vdW-DF2 predicts that PH₃ on an otherwise clean Ti(0001) surface (coverage 0.84 per nm², reacted: split into P (on Ti) and 3 × H (on Ti), 3 P-H bonds opened) has a shortest bond from adsorbate P to surface Ti of 2.41 Å.